Formula	Space group	Method	Cell volume per atom [A^3/atom]
NiH	P63/mmc	r2SCAN	6.2
Na2CrOsO6	R-3	r2SCAN	10.6